First-principles data

r²SCAN+rVV10 run on NMe3 adsorbed on bare NiAl(110), coverage 1.08 per nm², intact (remark: this method missed its lab check) finished: ΔE_ads (negative means binding) = -1.11 eV
r²SCAN+rVV10//rev-vdW-DF2 run on Ru(tmm)(CO)3 adsorbed on Ru/Si-terminated CsCl-type RuSi(110) precovered with 2.4 tmm per nm², 1.7 nm² cell, tmm: trimethylenemethane (remark: the same calculation in rev-vdW-DF2 missed its lab check on clean surfaces) finished: binding energy to the surface (negative if bound) = -0.64 eV, change in adsorption energy relative to the clean surface (positive = weaker binding) = -0.01 eV
r²SCAN+rVV10 run on SiH3(NiPr2) on Ta-ended bare θ-TaN(0001), coverage 1.12 per nm², intact (remark: this method missed its lab check; the surface is metastable, as it has a lower form; at best metastable, as a reacted form is lower in r2SCAN+rVV10) finished: ΔE_ads (negative means binding) = -3.73 eV
HSE06-D3//r²SCAN+rVV10 run on Zr(NMe2)4 adsorbed on Si(100)-(2×1), with one H on each dimer atom, coverage 0.85 per nm², intact (remark: not checked against measurements) finished: ΔE_ads (negative means binding) = -0.82 eV
RPA+rSE@PBEsol//r²SCAN+rVV10 run on pyridine adsorbed on hydroxylated monoclinic HfO2(-111), with 2.3 terminal OH and 2.3 bridging OH per nm², coverage 0.76 per nm², intact (remark: not checked against measurements) finished: ΔE_ads (negative means binding) = -1.47 eV
optB88-vdW//rev-vdW-DF2 run on AlHI2 on the Al-terminated (100) surface of RuAl (remark: the same calculation in rev-vdW-DF2 missed its lab check) finished: binding energy to the surface (negative if bound) = -2.81 eV, formation energy relative to Al(s), HI(g) and H2(g) = -4.44 eV
r²SCAN+rVV10 run on HCl on clean W(110), coverage 0.88 per nm², intact (remark: this method missed its lab check; at best metastable, as a reacted form is lower in r2SCAN+rVV10) finished: ΔE_ads (negative means binding) = -0.43 eV
RPBE-D3//r²SCAN+rVV10 run on MeSH adsorbed on α-cristobalite SiO2(101) with 2.4 OSiMe3 and 2.4 OH per nm², coverage 0.61 per nm², intact (remark: not checked against measurements; distant slab atoms move, so it may depend on the cell's size; one of several forms of this termination) finished: ΔE_ads (negative means binding) = -0.45 eV
r²SCAN+rVV10 run on WCl5 adsorbed on the Mo(110)(2×1)-O surface with O in threefold hollows at 1/2 ML, coverage 0.89 per nm², intact (remark: not checked against measurements; partly dissociated, with a bond stretched by over 18%; at best metastable, as a reacted form is lower in r2SCAN+rVV10) finished: ΔE_ads (negative means binding) = -2.54 eV
r²SCAN+rVV10//rev-vdW-DF2 run on CO adsorbed on Rh(111) precovered with 3.0 Cl per nm², 1.01 nm² cell (remark: the same calculation in rev-vdW-DF2 missed its lab check on clean surfaces; the slab's lower magnetic state isn't used) finished: binding energy to the surface (negative if bound) = -2.27 eV, change in adsorption energy relative to the clean surface (positive = weaker binding) = 0.03 eV
r²SCAN+rVV10 run on Si(OEt)4 adsorbed on bare bixbyite Y2O3(111), coverage 0.52 per nm², intact (remark: not checked against measurements) finished: ΔE_ads (negative means binding) = -3.00 eV
optB88-vdW//rev-vdW-DF2 run on HI on the Al-terminated (110) surface of Al3Ta (remark: the same calculation in rev-vdW-DF2 missed its lab check; some starts fell apart, so it may be short-lived) finished: binding energy to the surface (negative if bound) = -0.36 eV
CCSD(T)-corrected RPA+rSE//r²SCAN+rVV10 run on H2O at the β-Si3N4(0001) surface, 6.0 Si–H bonds and 6.0 NH per nm², coverage 0.67 per nm², intact (remark: not checked against measurements) finished: ΔE_ads (negative means binding) = -0.34 eV
RPA@PBEsol//r²SCAN+rVV10 run on C₅H₅N on bare Ru(0001), coverage 0.99 per nm², intact (remark: this method missed its lab check) finished: ΔE_ads (negative means binding) = -2.20 eV
RPA@PBEsol//r²SCAN+rVV10 run on HF/freestanding 1L-MoS2 with V_S in the top S plane at a concentration of 1 per 16 sites of that plane, coverage 0.72 per nm², intact (remark: not checked against measurements) finished: ΔE_ads (negative means binding) = -0.07 eV
ωB97M-V//r²SCAN+rVV10 run on Ni(CO)4 adsorbed on hydroxylated α-Al2O3(0001), with 15.3 bridging OH per nm², coverage 0.73 per nm², intact (remark: not checked against measurements) finished: ΔE_ads (negative means binding) = -0.54 eV
rev-vdW-DF2 run on SiF3CH3 adspecies on the Si termination of tetragonal WSi2(112) (remark: this method missed its lab check) finished: binding energy to the surface (negative if bound) = -0.30 eV, formation energy w.r.t. CH4(g) + SiH4(g) + HF(g) + H2(g) = -4.16 eV
rev-vdW-DF2//r²SCAN+rVV10 run on NbCl5(ads) on Si0.5Ge0.5(100)-(2×1)-H, with two H per dimer, one on each atom, coverage 0.82 per nm², intact (remark: not checked against measurements; one random arrangement of the alloy) finished: ΔE_ads (negative means binding) = -0.74 eV
optB88-vdW//rev-vdW-DF2 run on SiH2I2 adsorbed on Co/Si-terminated CoSi2(110) (remark: the same calculation in rev-vdW-DF2 missed its lab check) finished: binding energy to the surface (negative if bound) = -1.03 eV, formation energy w.r.t. HI(g) + SiH4(g) + H2(g) = -2.39 eV
rev-vdW-DF2 run on SiH4 adsorbed on Ir(111) precovered with 1.9 acac per nm², 1.61 nm² cell, acac: acetylacetonate (remark: this method missed its lab check on clean surfaces; an adsorbed state may be short-lived; it may split as it lands) finished: binding energy to the surface (negative if bound) = -0.20 eV
HSE06-D3//r²SCAN+rVV10 run on HfCp(NMe2)3 adsorbed on AlN(0001), with NH2 on three in four of the top Al atoms and NH3 on the rest, coverage 1.00 per nm², intact (remark: not checked against measurements; the slab has an unscreened polarization field) finished: ΔE_ads (negative means binding) = -0.83 eV
r²SCAN+rVV10 run on CF3 on clean Cu(111), coverage 1.14 per nm², intact (remark: this method missed its lab check) finished: ΔE_ads (negative means binding) = -1.66 eV
RPBE-D3//r²SCAN+rVV10 run on AlMe3 adsorbed on GaN(0001), with three Cl for every four top Ga atoms, coverage 0.95 per nm², intact (remark: not checked against measurements; the slab has an unscreened polarization field; counts from the monomer, though the vapour can be largely dimers; at best metastable, as a reacted form is lower in r2SCAN+rVV10; a bond of the surface opens) finished: ΔE_ads (negative means binding) = -0.73 eV
rev-vdW-DF2 run on cyclo[CH(SiI3)CHCHCHCH] adsorbed on Ni/Si-terminated NiSi(010) (axes b < a < c) (remark: this method missed its lab check) finished: binding energy to the surface (negative if bound) = -2.55 eV, formation energy w.r.t. HI(g) + SiH4(g) + CH4(g) + H2(g) = 1.26 eV